r2SCAN on r2SCAN+rVV10 geometries gives a surface O atom (bonded to 3 Al; accepting an H bond from O; 2.9 Å below the adsorbate-free surface's top heavy atom) beside intact adsorbed GeCl4 on a-Al2O3 (7.2 OH/nm²) (surface coverage 0.90 nm⁻²) (remark: one small patch, and a learned potential made the glass; the surface is metastable, as it has a lower form; a bond of the surface opens) a Bader effective charge of oxygen in the ground state of -1.63 e and a q_Bader(O) with the core hole (hole charge included) of -0.94 e. r2SCAN on r2SCAN+rVV10 geometries gives a surface O atom (bonded to 2 Si; 2.8 Å below the surface's top heavy atom; one of 8 alike) of (101) surface of α-cristobalite SiO2 with Si-CH3 groups at a coverage of 4.9 nm⁻² a Bader effective charge of oxygen in the ground state of -1.62 e and a q_Bader(O) with the core hole (hole charge included) of -0.91 e. r2SCAN gives Si incorporated on the Hf sublattice adjacent to Sn incorporated on the Hf sublattice in baddeleyite-type HfO2 (charge 0, atom: O with 1 Si at 1.67 Å, 1 Sn at 2.07 Å and 1 Hf at 2.11 Å, 1.7 Å from the defect) a ground-state partial charge on oxygen from Bader analysis of -1.45 e and a Bader charge difference Δq of O (defective minus pristine crystal) of -0.16 e.